Calculated properties

| Compound | Space group | Functional | Result |
|---|---|---|---|
| Sn6Au2Pt | P-31m | r2SCAN meta-GGA | unscreened Drude plasma frequency ħω_p 5.21 eV; minimum unscreened ħω_p over polarizations 5.13 eV; lowest volume plasmon energy E_p 12.52 eV; plasmonic figure of merit −ε′/ε″ at 633 nm 0.45; absorptance averaged over the solar spectrum in the opaque limit 28 %; T_lum (film thickness 10 nm) 16 % |
| Au4InAl | C2/m | r2SCAN meta-GGA | unscreened Drude plasma frequency ħω_p 7.52 eV; minimum unscreened ħω_p over polarizations 7.14 eV; plasmonic figure of merit −ε′/ε″ at 633 nm 1.2; absorptance averaged over the solar spectrum in the opaque limit 25 %; T_lum (film thickness 10 nm) 30 %; width of the energy range where the principal components of Re ε differ in sign 0.00 eV |
| TiFeCoNi | Pmmm | r2SCAN meta-GGA | unscreened Drude plasma frequency ħω_p 4.17 eV; minimum unscreened ħω_p over polarizations 3.99 eV; lowest volume plasmon energy E_p 13.35 eV; absorptance averaged over the solar spectrum in the opaque limit 41 %; T_lum (film thickness 10 nm) 10 %; width of the energy range where the principal components of Re ε differ in sign 0.00 eV |
| ordered Sr0.5Ca0.5Pt2 | F-43m | r2SCAN meta-GGA | unscreened Drude plasma frequency ħω_p 4.69 eV; lowest volume plasmon energy E_p 5.58 eV; plasmonic figure of merit −ε′/ε″ at 633 nm 0.44; absorptance averaged over the solar spectrum in the opaque limit 38 %; T_lum (film thickness 10 nm) 28 %; absorptive part ε_2 of the interband dielectric function averaged from 800 to 2500 nm 30 |
| Ga2Zn4Sr | Cmmm | r2SCAN meta-GGA | unscreened Drude plasma frequency ħω_p 6.28 eV; minimum unscreened ħω_p over polarizations 5.89 eV; lowest volume plasmon energy E_p 12.49 eV; absorptance averaged over the solar spectrum in the opaque limit 33 %; T_lum (film thickness 10 nm) 14 %; width of the energy range where the principal components of Re ε differ in sign 0.00 eV |
| AlPtPdMg | F-43m | r2SCAN meta-GGA | unscreened Drude plasma frequency ħω_p 7.86 eV; lowest volume plasmon energy E_p 16.84 eV; plasmonic figure of merit −ε′/ε″ at 633 nm 1.6; absorptance averaged over the solar spectrum in the opaque limit 25 %; T_lum (film thickness 10 nm) 53 %; absorptive part ε_2 of the interband dielectric function averaged from 800 to 2500 nm 14 |
| ZnBa4 | Pm-3m | r2SCAN meta-GGA | unscreened Drude plasma frequency ħω_p 2.19 eV; lowest volume plasmon energy E_p 3.73 eV; extent of the optically clear region above the plasmon energy 0.00 eV; plasmonic figure of merit −ε′/ε″ at 633 nm 0.61; absorptance averaged over the solar spectrum in the opaque limit 42 %; T_lum (film thickness 10 nm) 51 % |
| Ba2AgAl | R3m | r2SCAN+rVV10 | unscreened Drude plasma frequency ħω_p 2.39 eV; minimum unscreened ħω_p over polarizations 2.18 eV; lowest volume plasmon energy E_p 7.72 eV; plasmonic figure of merit −ε′/ε″ at 633 nm 0.97; absorptance averaged over the solar spectrum in the opaque limit 41 %; T_lum (film thickness 10 nm) 54 % |
| fluorite-type FeSi2 | - | r2SCAN meta-GGA | unscreened Drude plasma frequency ħω_p 5.54 eV; lowest volume plasmon energy E_p 21.02 eV; plasmonic figure of merit −ε′/ε″ at 633 nm 1.3; absorptance averaged over the solar spectrum in the opaque limit 35 %; T_lum (film thickness 10 nm) 52 %; absorptive part ε_2 of the interband dielectric function averaged from 800 to 2500 nm 38 |
| Ca2Ru2Si2B | C2/m | r2SCAN meta-GGA | unscreened Drude plasma frequency ħω_p 3.17 eV; minimum unscreened ħω_p over polarizations 2.32 eV; lowest volume plasmon energy E_p 16.03 eV; absorptance averaged over the solar spectrum in the opaque limit 53 %; T_lum (film thickness 10 nm) 35 %; width of the energy range where the principal components of Re ε differ in sign 0.00 eV |
| Ga4Pt3RhCa2 | P-4m2 | r2SCAN meta-GGA | unscreened Drude plasma frequency ħω_p 4.37 eV; minimum unscreened ħω_p over polarizations 3.80 eV; lowest volume plasmon energy E_p 13.50 eV; plasmonic figure of merit −ε′/ε″ at 633 nm 0.48; absorptance averaged over the solar spectrum in the opaque limit 35 %; T_lum (film thickness 10 nm) 27 % |
| InRhNiLa | Pmma | r2SCAN meta-GGA | unscreened Drude plasma frequency ħω_p 4.37 eV; minimum unscreened ħω_p over polarizations 4.02 eV; lowest volume plasmon energy E_p 11.90 eV; plasmonic figure of merit −ε′/ε″ at 633 nm 0.26; absorptance averaged over the solar spectrum in the opaque limit 40 %; T_lum (film thickness 10 nm) 31 % |
| FeCo2 | Cmmm | r2SCAN meta-GGA | unscreened Drude plasma frequency ħω_p 7.38 eV; minimum unscreened ħω_p over polarizations 7.03 eV; lowest volume plasmon energy E_p 15.73 eV; plasmonic figure of merit −ε′/ε″ at 633 nm 0.06; absorptance averaged over the solar spectrum in the opaque limit 33 %; T_lum (film thickness 10 nm) 25 % |
| Pd2Mg3La | P6/mmm | r2SCAN meta-GGA | unscreened Drude plasma frequency ħω_p 3.81 eV; minimum unscreened ħω_p over polarizations 3.23 eV; lowest volume plasmon energy E_p 10.47 eV; plasmonic figure of merit −ε′/ε″ at 633 nm 0.93; absorptance averaged over the solar spectrum in the opaque limit 31 %; T_lum (film thickness 10 nm) 39 % |
| WCoB | P21/m | r2SCAN meta-GGA | unscreened Drude plasma frequency ħω_p 2.31 eV; minimum unscreened ħω_p over polarizations 1.66 eV; absorptance averaged over the solar spectrum in the opaque limit 41 %; T_lum (film thickness 10 nm) 14 %; width of the energy range where the principal components of Re ε differ in sign 0.00 eV; absorptive part ε_2 of the interband dielectric function averaged from 800 to 2500 nm 40 |
| Ca2CuSi | Amm2 | r2SCAN meta-GGA | unscreened Drude plasma frequency ħω_p 3.23 eV; minimum unscreened ħω_p over polarizations 2.55 eV; lowest volume plasmon energy E_p 12.10 eV; absorptance averaged over the solar spectrum in the opaque limit 54 %; T_lum (film thickness 10 nm) 38 %; width of the energy range where the principal components of Re ε differ in sign 0.00 eV |
| TaPd5P | P4/mmm | r2SCAN meta-GGA | unscreened Drude plasma frequency ħω_p 2.81 eV; minimum unscreened ħω_p over polarizations 2.74 eV; lowest volume plasmon energy E_p 21.37 eV; absorptance averaged over the solar spectrum in the opaque limit 44 %; T_lum (film thickness 10 nm) 19 %; width of the energy range where the principal components of Re ε differ in sign 0.00 eV |
| InPt2Gd | P63/mmc | r2SCAN meta-GGA | unscreened Drude plasma frequency ħω_p 4.80 eV; minimum unscreened ħω_p over polarizations 4.26 eV; lowest volume plasmon energy E_p 12.44 eV; plasmonic figure of merit −ε′/ε″ at 633 nm 0.28; absorptance averaged over the solar spectrum in the opaque limit 40 %; T_lum (film thickness 10 nm) 37 % |
| GaMg3Ba2 | R-3m | r2SCAN meta-GGA | unscreened Drude plasma frequency ħω_p 3.38 eV; minimum unscreened ħω_p over polarizations 3.22 eV; lowest volume plasmon energy E_p 9.41 eV; plasmonic figure of merit −ε′/ε″ at 633 nm 0.49; absorptance averaged over the solar spectrum in the opaque limit 36 %; T_lum (film thickness 10 nm) 35 % |
| CrV3B4 | Pmm2 | r2SCAN meta-GGA | unscreened Drude plasma frequency ħω_p 4.20 eV; minimum unscreened ħω_p over polarizations 3.52 eV; lowest volume plasmon energy E_p 12.14 eV; plasmonic figure of merit −ε′/ε″ at 633 nm 0.10; absorptance averaged over the solar spectrum in the opaque limit 42 %; T_lum (film thickness 10 nm) 25 % |
| Ga3Zn3Nb2 | Pmmm | r2SCAN meta-GGA | unscreened Drude plasma frequency ħω_p 5.14 eV; minimum unscreened ħω_p over polarizations 5.04 eV; lowest volume plasmon energy E_p 15.88 eV; absorptance averaged over the solar spectrum in the opaque limit 49 %; T_lum (film thickness 10 nm) 27 %; width of the energy range where the principal components of Re ε differ in sign 0.00 eV |
| Sn2Pd4Mg | R-3m | r2SCAN meta-GGA | unscreened Drude plasma frequency ħω_p 6.55 eV; minimum unscreened ħω_p over polarizations 6.00 eV; lowest volume plasmon energy E_p 12.15 eV; plasmonic figure of merit −ε′/ε″ at 633 nm 1.7; absorptance averaged over the solar spectrum in the opaque limit 27 %; T_lum (film thickness 10 nm) 59 % |
| Zr4CuSe8 | F-43m | r2SCAN meta-GGA | unscreened Drude plasma frequency ħω_p 2.29 eV; lowest volume plasmon energy E_p 18.44 eV; absorptance averaged over the solar spectrum in the opaque limit 67 %; T_lum (film thickness 10 nm) 40 %; absorptive part ε_2 of the interband dielectric function averaged from 800 to 2500 nm 1.9 |
| Pd2Zr2Hf | P4/mbm | r2SCAN meta-GGA | unscreened Drude plasma frequency ħω_p 2.62 eV; minimum unscreened ħω_p over polarizations 2.29 eV; lowest volume plasmon energy E_p 11.83 eV; plasmonic figure of merit −ε′/ε″ at 633 nm 0.34; absorptance averaged over the solar spectrum in the opaque limit 39 %; T_lum (film thickness 10 nm) 26 % |
| Tl5Nd3 | Cmcm | r2SCAN meta-GGA | unscreened Drude plasma frequency ħω_p 2.74 eV; minimum unscreened ħω_p over polarizations 2.52 eV; lowest volume plasmon energy E_p 11.18 eV; plasmonic figure of merit −ε′/ε″ at 633 nm 0.06; absorptance averaged over the solar spectrum in the opaque limit 41 %; T_lum (film thickness 10 nm) 21 % |
| Ga3RhScY2Ge2 | Amm2 | r2SCAN meta-GGA | unscreened Drude plasma frequency ħω_p 2.82 eV; minimum unscreened ħω_p over polarizations 2.64 eV; lowest volume plasmon energy E_p 15.28 eV; absorptance averaged over the solar spectrum in the opaque limit 49 %; T_lum (film thickness 10 nm) 20 %; width of the energy range where the principal components of Re ε differ in sign 0.00 eV |
| GaMg2Si | Amm2 | r2SCAN meta-GGA | unscreened Drude plasma frequency ħω_p 4.84 eV; minimum unscreened ħω_p over polarizations 3.98 eV; lowest volume plasmon energy E_p 14.13 eV; absorptance averaged over the solar spectrum in the opaque limit 48 %; T_lum (film thickness 10 nm) 16 %; width of the energy range where the principal components of Re ε differ in sign 0.19 eV |
| ZnRhAcCa | Amm2 | r2SCAN meta-GGA | unscreened Drude plasma frequency ħω_p 3.41 eV; minimum unscreened ħω_p over polarizations 2.75 eV; lowest volume plasmon energy E_p 11.34 eV; plasmonic figure of merit −ε′/ε″ at 633 nm 0.17; absorptance averaged over the solar spectrum in the opaque limit 41 %; T_lum (film thickness 10 nm) 27 % |
| Au2RhMg8 | C2/m | r2SCAN meta-GGA | unscreened Drude plasma frequency ħω_p 5.73 eV; minimum unscreened ħω_p over polarizations 4.84 eV; lowest volume plasmon energy E_p 10.72 eV; plasmonic figure of merit −ε′/ε″ at 633 nm 0.58; absorptance averaged over the solar spectrum in the opaque limit 25 %; T_lum (film thickness 10 nm) 24 % |
| Pd4Ni5 | I4/mmm | r2SCAN meta-GGA | unscreened Drude plasma frequency ħω_p 6.30 eV; plasmonic figure of merit −ε′/ε″ at 633 nm 0.91; absorptance averaged over the solar spectrum in the opaque limit 26 %; T_lum (film thickness 10 nm) 23 %; width of the energy range where the principal components of Re ε differ in sign 0.00 eV; absorptive part ε_2 of the interband dielectric function averaged from 800 to 2500 nm 43 |
| Rh3Er2Si | R-3m | r2SCAN meta-GGA | unscreened Drude plasma frequency ħω_p 4.52 eV; minimum unscreened ħω_p over polarizations 3.53 eV; lowest volume plasmon energy E_p 17.20 eV; plasmonic figure of merit −ε′/ε″ at 633 nm 0.03; absorptance averaged over the solar spectrum in the opaque limit 41 %; T_lum (film thickness 10 nm) 21 % |
| PtLa3 | Pnma | r2SCAN meta-GGA | unscreened Drude plasma frequency ħω_p 2.10 eV; minimum unscreened ħω_p over polarizations 2.02 eV; lowest volume plasmon energy E_p 10.85 eV; plasmonic figure of merit −ε′/ε″ at 633 nm 0.71; absorptance averaged over the solar spectrum in the opaque limit 34 %; T_lum (film thickness 10 nm) 29 % |